Calculated properties

Crystal, Space group, Case, Theory, Remark, Result
SnSc4C2Se(11-20) surface, No. 187, 8.5 Å film, r2SCAN+D3(BJ)+SOC, doubtful: it includes the strain energy of another functional's geometry, surface energy 1.77 J/m2
W3VTa2, No. 123, "point defect O_i^0, 24-atom cell", r2SCAN, -, largest shift of a host atom 0.281 Å
ZnAl3, P4/mmm, "(110) surface, 6.0 Å film", WC, doubtful: it includes the strain energy of another functional's geometry, surface energy 1.05 J/m2
PtNaRbAs2, No. 15, "point defect Li_i^0, 30-atom cell", HLE16, -, calculated widest gap near the Fermi level 0.760 eV; calculated gap between filled and empty levels 0.000 eV
Hf2Zr5C7, R-3m, -, r2SCAN+SOC, -, density of states within about 0.4 eV of the Fermi level 0.135 states/eV per atom
GaZnAg2Sc4, No. 166, -, r2SCAN, -, lattice constant a 4.783 Å; lattice constant c 23.46 Å; density 5.687 g/cm³; mean distance to the nearest neighbour 2.904 Å; shortest distance between two atoms 2.878 Å
AuKCl4(001) surface, No. 14, 6.0 Å film, HSE03, -, ionization energy 7.52 eV
IrBiSb, P21/c, "(100) surface, 6.1 Å film", SevenNet-0 (machine-learned potential), -, surface energy 0.45 J/m2
Sr2Sb2O7, Cmc21, -, PBEsol, -, volume 14.0 Å³/atom
Pt5TiP, No. 123, "point defect Cl_P, 1 in 4", PBEsol+DMFT, -, largest lasting moment of a d shell in the paramagnet 0.098 μB; largest instantaneous moment of a d shell 1.556 μB
V2Ga2O7(010) surface, No. 12, 12.8 Å film, r2SCAN+rVV10, -, net moment 0.18 μB/atom
AgPt5Mg6(001) surface, No. 10, 20.5 Å film, BLYP, -, work function 3.54 eV
Fe3Ti2Sb2(11-20) surface, No. 160, 10.4 Å film, TASK, -, electron affinity 3.54 eV
Ga3Y, No. 166, -, WC, -, calculated band gap 0.00 eV
GaIr2LaGe(100) surface, No. 129, 12.6 Å film, rev-vdW-DF2, doubtful: it includes the strain energy of another functional's geometry, surface energy 1.50 J/m2
GaAl3S6, No. 8, -, r2SCAN+D3(BJ), doubtful: it includes the strain energy of another functional's geometry, energy of mixing from Ga2S3 and Al2S3 in the I41md structure 1.626 meV/atom